Formula  Case  Method  Remark  E_c (intrinsic, max. path slope, forward) [MV/cm]  Homogeneous-switching coercive field from the path's steepest slope, backward [MV/cm]
Ce-doped polar orthorhombic HfO2 (Pca2₁) with Ce on 12.5% of cation sites  ε = -2% (biaxial), (111) film, Hf28Ce4O64 SQS supercell, uniform P reversal, oxygen moving across the cation planes via a Pbcm structure  r2SCAN+rVV10  this method missed its lab check; real films switch at far lower fields  17.1  15.3